Task: estimate the MACE-MPA-0 (machine-learned potential) result for Rh4AgLi [Pmmm, #47] (strained +2.4% in shear between [010] and [001]).
Answer: softest optical mode frequency at q = 0 (negative if unstable) 63.68 cm^-1

Q: What does DFT (r2SCAN) give for Ga2AlP3 [I-4m2] (at 4.5 GPa)?
A: The softest optical mode frequency at q = 0 (negative if unstable) is 102.9 cm^-1, the isotropic average of the lattice thermal conductivity tensor at room temperature is 58.30 W m-1 K-1, the lattice thermal conductivity perpendicular to the c axis at room temperature is 62.15 W m-1 K-1 and the mean κ_lat of the monoisotopic crystal at room temperature is 60.13 W m-1 K-1.

Task: estimate the evGW0@PBEsol result for AuTaF6 [P4_2/mcm, #132].
Answer: calculated E_g (direct) 4.910 eV

Task: estimate the HISS result for CuZnInSe3 [Cm].
Answer: calculated E_g (direct) 1.482 eV and directional harmonic mean hole mass ⟨1/m_h*⟩⁻¹ 0.337 m_e

Q: What does DFT (r2SCAN) give for NbMoRhAl5 [Pmm2, #25]?
A: The DOS within ~0.2 eV of E_F is 0.524 states/eV per atom.

Q: What does DFT (r2SCAN) give for MnC2N2SeS [Cm] (remark: not the ground state; doubtful: it includes the strain energy of another functional's geometry)?
A: The enthalpy of formation is -0.06 eV/atom.

Task: estimate the r2SCAN+rVV10 result for MnNi3Ga2 [P-3m1, #164].
Answer: DOS within ~0.2 eV of E_F 0.586 states/eV per atom, spin polarization near E_F -29.51 % and maximum site-projected spin moment 3.775 μ_B

Q: What does DFT (r2SCAN) give for GaAlNP [P3m1, #156] (P = 3 GPa)?
A: The atomic volume is 15.1 Å³/atom.

Task: estimate the DFT (r2SCAN) result for Ti8PbGe3 [Imm2, #44] (P = 5 GPa).
Answer: DOS within ~0.4 eV of E_F 0.696 states/eV per atom

Task: estimate the DFT (PBEsol) result for In2Ga2AsSbP2 [Pm].
Answer: bulk modulus 62 GPa

Q: What does DFT (r2SCAN) give for CsBrCl2 (cesium bromodichloride) [R-3m, #166]?
A: The softest optical mode frequency at q = 0 (negative if unstable) is 58.28 cm^-1, the ε_∞ (isotropic average) is 3.159, the mean long-wavelength refractive index is 1.777 and the optical anisotropy Δn (n_e − n_o) is 0.549.

Q: What does AM05 give for Cs2ZrSe3 [Cmcm]?
A: The enthalpy of formation is -1.54 eV/atom.

Task: estimate the DFT (PBEsol) result for chalcopyrite copper aluminum selenide ((100) biaxial strain, ε = -1%).
Answer: strain energy 1.151 meV/atom and average in-plane stress (tensile positive) -0.873 GPa

Q: What does DFT (r2SCAN) give for Sc2GaN3 [P2_1/m, #11] (remark: without LO-TO splitting)?
A: The highest Γ-point phonon frequency is 679 cm^-1.

Q: What does DFT (r2SCAN) give for CuSn2GaO4 [C2/m] (+2% uniaxial strain along [001])?
A: The strain energy is 2.887 meV/atom and the σ (uniaxial, tension positive) is 3.254 GPa.

Task: estimate the vdW-DF-C09 result for SrCd3O4 [Pm-3m] (on the lattice of SrCa3O4).
Answer: DOS within ~0.2 eV of E_F 0.192 states/eV per atom

Q: What does PET-MAD-S 1.6 (machine-learned potential) give for ZrAuGa2 [P4/mmm, #123] (remark: without LO-TO splitting)?
A: The highest Γ-point phonon frequency is 226 cm^-1.

Q: What does DFT (PBEsol) give for InGa6P5As2 [R3m, #160] (-0.75% [11-20] uniaxial strain)?
A: The atomic volume is 21.4 Å³/atom.

Q: What does DFT (r2SCAN) give for CrAlCl6 [R-3, #148]?
A: The softest optical mode frequency at q = 0 (negative if unstable) is 122.4 cm^-1.

Task: estimate the PET-OMat-S (machine-learned potential) result for CrPd4Au [Pmmm].
Answer: atomic volume 15.5 Å³/atom

Q: What does BEEF-vdW give for ZrRuAg2 [I4/mmm]?
A: The enthalpy of formation is -0.09 eV/atom.

Task: estimate the vdW-DF3-opt2 result for HfTi2N2 [Immm, #71] (P = 2.5 GPa).
Answer: atomic volume 12.1 Å³/atom

Task: estimate the r2SCAN0 result for SrNi2F6 [P-31m, #162].
Answer: atomic volume 13.7 Å³/atom

Q: What does hybrid DFT (HSE06) give for LaPtP [I4_1md, #109]?
A: The calculated band gap is 0.00 eV.

Q: What does GAM give for LaIrGa5 [P4/mmm, #123] (remark: without LO-TO splitting)?
A: The highest Γ-point phonon frequency is 228 cm^-1.

Task: estimate the DFT (PBEsol) result for InAl4P4As [R3m, #160] (-2% [1-100] uniaxial strain).
Answer: softest optical mode frequency at q = 0 (negative if unstable) 46.67 cm^-1, ε_∞ (isotropic average) 8.970 and mean long-wavelength refractive index 2.995

Q: What does hybrid DFT (HSE06) give for Zn2TiO4 (dizinc titanate) [P-3m1, #164]?
A: The softest optical mode frequency at q = 0 (negative if unstable) is -69.07 cm^-1.

Q: What does PET-OMat-S (machine-learned potential) give for La3GaC [Pm-3m, #221]?
A: The v_L (polycrystal) is 4.079 km/s, the transverse elastic wave velocity in the polycrystal is 2.359 km/s and the θ_D from the mean sound velocity is 257.6 K.

Task: estimate the HSE06+D3 result for TeI3 [Cm, #8] (lattice fixed to that of TeBr3).
Answer: calculated E_g (direct) 1.663 eV

Task: estimate the MACE-MPA-0 (machine-learned potential) result for Hf3PtAl3Si2 [P-62m, #189].
Answer: elastic tensor component C44 104.6 GPa, Poisson's ratio from the Hill-averaged bulk and shear moduli 0.309, v_L (polycrystal) 5.091 km/s, transverse elastic wave velocity in the polycrystal 2.678 km/s and θ_D from the mean sound velocity 347.9 K

Q: What does CHGNet 0.3.0 (machine-learned potential) give for MoS3 (molybdenum(VI) sulfide) [Imma, #74] ((001) biaxial strain, ε = +2%)?
A: The strain energy is 6.501 meV/atom and the average in-plane stress (tensile positive) is 2.567 GPa.

Task: estimate the r2SCAN+rVV10 result for Re6AlGe [Pm-3, #200].
Answer: DOS within ~0.2 eV of E_F 0.756 states/eV per atom